Calculated properties

Compound  Space group  Functional  ε(0)
Be1 Ge2 N4 Zn1  I-4, no. 82  r2SCAN meta-GGA  9.7